Simulation summary

Calculations on V$_3$RhIr$_2$ (P4/mmm, No. 123) with r²SCAN yield a mean Bader charge (V) of 1.16 e, a mean Bader charge (Rh) of -1.05 e and a mean Bader charge (Ir) of -1.22 e.
Calculations on ordered Zr$_{0.5}$Ti$_{0.5}$N (I4$_1$/amd, No. 141) with r²SCAN yield a mean Bader charge (Zr) of 2.06 e, a mean Bader charge (Ti) of 1.77 e and a mean Bader charge (N) of -1.92 e.
Calculations on Y$_5$Se$_6$ (C2/m, No. 12) with r²SCAN+rVV10 yield a mean Bader charge (Y) of 1.79 e and a mean Bader charge (Se) of -1.49 e.
Calculations on Cr$_2$VTe$_4$ (Cm, No. 8) with r²SCAN yield a mean Bader charge (Cr) of 0.98 e, a mean Bader charge (V) of 1.11 e and a mean Bader charge (Te) of -0.77 e.